Computed values

In (101)/rutile-structured SnO₂ (100) interface / r2SCAN+rVV10 (remark: this method failed its lab check) / work of separation (WoS): 0.88 J m-2 / work of adhesion W_ad (at most 2γ_metal): 0.88 J m-2 / contact angle: 45 deg